Task: estimate the EAM (force field) result for Pt₅Al₃ in Cmmm (remark: doubtful: it relaxed to a cell whose proportions differ from the given one's by over 8%).
Answer: G_H 56.56 GPa, E_Hill 156.1 GPa, Hill-averaged Poisson ratio 0.380, longitudinal sound speed in the polycrystalline material 4.471 km/s, transverse acoustic velocity v_T in polycrystalline form 1.970 km/s and Θ_D (elastic) 268.2 K